DFT results

SrZnSi2O6 [C2/c]
functional: PBE
net magnetic moment μ: 0.00 μB per atom

demicheleite-(Cl) (BiSCl) [No. 62]
functional: vdW-DF3-opt2
net magnetic moment μ: 0.00 μB per atom

BaCaAlF7 [No. 12]
functional: r2SCAN
net magnetic moment μ: 0.00 μB per atom

Li2AlMoO4 [No. 36]
functional: r2SCAN+U
net magnetic moment μ: 0.00 μB per atom

Ba4Mo2O7 [No. 12]
functional: r2SCAN+U
net magnetic moment μ: 0.00 μB per atom

RbFeMo2O8 [P-3m1]
functional: r2SCAN
net magnetic moment μ: 0.00 μB per atom

NiTcO3 [P-1]
functional: r2SCAN+U
net magnetic moment μ: 0.00 μB per atom

LiYCdAs2 [No. 156]
functional: r2SCAN
net magnetic moment μ: 0.00 μB per atom

MgHfF6 [P312]
functional: r2SCAN0
net magnetic moment μ: 0.00 μB per atom

K5BeO3I [No. 46]
functional: r2SCAN
net magnetic moment μ: 0.00 μB per atom

SrCd2Ge2 [No. 139]
functional: r2SCAN
net magnetic moment μ: 0.00 μB per atom

PdPtB [Fdd2]
functional: r2SCAN
net magnetic moment μ: 0.00 μB per atom

MgNb2H6 [R-3m]
functional: r2SCAN
net magnetic moment μ: 0.00 μB per atom

Sc2O2S [No. 194]
functional: r2SCAN+rVV10
net magnetic moment μ: 0.00 μB per atom

TiTa2Tc [No. 99]
functional: r2SCAN+rVV10
net magnetic moment μ: 0.00 μB per atom

zircon-type YCrO4
functional: PBE
net magnetic moment μ: 0.17 μB per atom

MgMn2P2 [No. 164]
functional: r2SCAN+rVV10
net magnetic moment μ: 0.00 μB per atom

BaHgO2 [No. 194]
functional: HSEsol
net magnetic moment μ: 0.00 μB per atom

Gd8C3S6 [No. 162]
functional: PBE
net magnetic moment μ: 1.65 μB per atom

CsAgAu2Te2 [C2/m]
functional: r2SCAN
net magnetic moment μ: 0.00 μB per atom

Y2Mn3Cu [No. 194]
functional: r2SCAN+rVV10
net magnetic moment μ: 0.57 μB per atom

UMn2P2 [No. 139]
functional: r2SCAN
net magnetic moment μ: 0.00 μB per atom

CsTaSe3 [No. 194]
functional: HSEsol
net magnetic moment μ: 0.00 μB per atom

scheelite-type LuVO4
functional: r2SCAN+rVV10
net magnetic moment μ: 0.00 μB per atom

Ag2BaTiS4 [No. 70]
functional: PBE
net magnetic moment μ: 0.00 μB per atom

Tm2PtZn3 [R-3m]
functional: r2SCAN
remark: 4f moments left out
net magnetic moment μ: 0.00 μB per atom

NaEuTiO4 [No. 63]
functional: r2SCAN
net magnetic moment μ: 0.86 μB per atom

PbZrO3 [R3c]
functional: r2SCAN
net magnetic moment μ: 0.00 μB per atom

CaMgMo2N4 [No. 164]
functional: r2SCAN
net magnetic moment μ: 0.00 μB per atom

CsFeF3 [C2/m]
functional: r2SCAN+U
net magnetic moment μ: 0.40 μB per atom
expt.: CsFeF3 (6H hexagonal perovskite, P63/mmc): saturation moment per atom = 0.262 μB (4.2 K)

KTlO [No. 12]
functional: PBE
net magnetic moment μ: 0.00 μB per atom

KTi4C2O3 [P63/mmc]
functional: r2SCAN
net magnetic moment μ: 0.00 μB per atom